{"compound": "wurtzite AlN", "system": "defect pair of boron at the aluminum position and a missing nitrogen atom, defect charge +1, Cs point symmetry", "method": "r²SCAN", "average distance between the defect B atom and 3 neighboring N atoms [Å]": 1.534, "total magnetic moment (spin contribution) [μB]": 0}
{"compound": "wurtzite GaN", "system": "defect pair of boron at the gallium position and boron at the gallium position, defect charge +1, C1 point symmetry", "method": "PBEsol at r2SCAN's lattice", "remark": "further local modes may be missing", "avg. B–N separation (3 N neighbours, B of the defect nearer to its closest N) [Å]": 1.528, "mean B–N distance over 3 neighbors of the defect B with the longer nearest-N distance [Å]": 1.627}